With r2SCAN+rVV10, we obtain for polar o-ZrO2 with 6.25% of the cations replaced by Nd and 1.56% of the O sites left vacant as compensation (clamped to the polar phase's (111) plane at 0% biaxial strain, in its own lowest orientation, one quasi-random Zr30Nd2O63 cell) a mean Nd charge state from Bader partitioning, positive for electron loss of 2.20 e, a mean Zr charge state from Bader partitioning, positive for electron loss of 2.69 e and a mean O charge state from Bader partitioning, positive for electron loss of -1.35 e.
With r2SCAN+rVV10, we obtain for the tetragonal (P42/nmc) phase of HfO2 doped with Nd on 6.25% of cation sites, with 1.56% of the O sites vacant for charge compensation (clamped to the polar phase's (001) plane at 0% biaxial strain, in its own lowest orientation, one quasi-random Hf30Nd2O63 cell) (remark: the tetragonal cell is distorted, and is tetragonal only on average) a mean Nd charge state from Bader partitioning, positive for electron loss of 2.22 e, a mean Hf charge state from Bader partitioning, positive for electron loss of 2.73 e and a mean O charge state from Bader partitioning, positive for electron loss of -1.37 e.